Calculated properties

GaAl5N6 (Cm), neutral Ga interstitial, 36-atom cell, from the pure elements by r²SCAN -> formation energy 10.29 eV
TaNbP2 (Cm, monoclinic), neutral krypton interstitial, pure-element reservoirs, 36-atom supercell by r²SCAN -> formation energy 12.52 eV
Ga4Al2As5N (Pm, monoclinic), neutral antisite arsenic on the gallium sublattice (site 1 of 4), pure-element reservoirs, 24-atom supercell by LDA (remark: doubtful: it includes the strain energy of another functional's geometry) -> formation energy 1.50 eV
BaSrRu2O6 (Amm2), neutral O vacancy (site 3 of 4), 30-atom cell, from the pure elements by LDA (remark: doubtful: it includes the strain energy of another functional's geometry) -> formation energy 4.27 eV
3C-silicon carbide, neutral hydrogen interstitial, C-rich limit, 54-atom supercell by PBEsol+D3(BJ) (remark: doubtful: it includes the strain energy of another functional's geometry) -> formation energy 2.15 eV
WMo3N4 (P-6m2, hexagonal), neutral molybdenum monovacancy (site 2 of 2), pure-element reservoirs, 32-atom supercell by PET-OMat-S (machine-learned potential) -> formation energy -0.13 eV
HfZrSi2O8 (I-4m2), neutral O vacancy (site 2 of 2), 36-atom cell, from the pure elements by MACE-MPA-0 (machine-learned potential) -> formation energy 5.63 eV
niobium iron antimonide half-Heusler, neutral antisite antimony on the niobium sublattice, pure-element reservoirs, 24-atom supercell by PET-OMat-S+D3(BJ) (machine-learned potential) -> formation energy 1.56 eV
SbInSe2Te (R3m, rhombohedral), neutral antisite selenium on the antimony sublattice, pure-element reservoirs, 35-atom supercell by LDA (remark: doubtful: it includes the strain energy of another functional's geometry) -> formation energy 1.41 eV
Y2TaNbO8 (P2, monoclinic), neutral interstitial tantalum, pure-element reservoirs, 24-atom supercell by SevenNet-l3i5 (machine-learned potential) -> formation energy 4.08 eV
HfTiSi4 (Amm2, orthorhombic), neutral silicon monovacancy (site 3 of 4), pure-element reservoirs, 30-atom supercell by revPBE (remark: doubtful: it includes the strain energy of another functional's geometry) -> formation energy 1.25 eV
Hg4ZnTe5 (Cm, monoclinic), neutral tellurium monovacancy (site 2 of 5), pure-element reservoirs, 30-atom supercell by LDA (remark: doubtful: it includes the strain energy of another functional's geometry) -> formation energy 2.59 eV
Mg2HgSeTe2 (I-4m2, tetragonal), neutral antisite magnesium on the mercury sublattice, 30-atom supercell, +2.4% in-plane biaxial strain, (001)-oriented in the ordered crystal's frame, pure-element reservoirs by SevenNet-0 (machine-learned potential) -> formation energy -1.52 eV
TaWMo5P7 (P3m1, trigonal), neutral molybdenum monovacancy (site 4 of 5), pure-element reservoirs, 42-atom supercell by PBE -> formation energy 2.27 eV
Ga2AlAs3 (Cm, monoclinic), neutral arsenic monovacancy (next to 1 Al and 3 Ga), pure-element reservoirs, 30-atom supercell by LDA (remark: doubtful: it includes the strain energy of another functional's geometry) -> formation energy 3.85 eV
WMoN2 (P63/mmc, hexagonal), neutral antisite molybdenum on the tungsten sublattice, 32-atom supercell, +0.75% in-plane biaxial strain, (0001)-oriented in the ordered crystal's frame, pure-element reservoirs by PBE -> formation energy -0.56 eV
ZrNbN2 (P-6m2, hexagonal), neutral niobium monovacancy, pure-element reservoirs, 36-atom supercell by PBE -> formation energy 3.10 eV
YSc3AlN5 (R3m, rhombohedral), neutral scandium monovacancy (site 2 of 3), pure-element reservoirs, 30-atom supercell by SevenNet-0+D3(BJ) (machine-learned potential) -> formation energy 8.33 eV
Ge3Si7 (Imm2, orthorhombic), neutral germanium monovacancy (site 1 of 2), Si-rich limit, 30-atom supercell by PBE+rVV10L (remark: doubtful: it includes the strain energy of another functional's geometry) -> formation energy 3.25 eV
Sn2Si3C5 (Cm, monoclinic), neutral antisite silicon on the tin sublattice (site 1 of 2), pure-element reservoirs, 30-atom supercell by r²SCAN (remark: doubtful: it includes the strain energy of another functional's geometry) -> formation energy -1.91 eV
α-zirconium (P63/mmc, hexagonal), neutral vacancy, pure-element reservoirs, 36-atom supercell by PBE -> formation energy 2.06 eV [lab value: Zr (β (bcc), Im-3m): vacancy formation energy 1.75 eV]
Si2GeSn (P3m1, trigonal), neutral tin monovacancy, pure-element reservoirs, 36-atom supercell by r²SCAN (remark: doubtful) -> formation energy 1.60 eV
YSc2N3 (C2/m, monoclinic), neutral scandium monovacancy (site 1 of 3), pure-element reservoirs, 24-atom supercell by SevenNet-l3i5 (machine-learned potential) -> formation energy 9.10 eV
Nb2W2Se5Te3 (P3m1, trigonal), neutral antisite niobium on the tungsten sublattice (site 2 of 2), pure-element reservoirs, 36-atom supercell by rev-vdW-DF2 -> formation energy -1.04 eV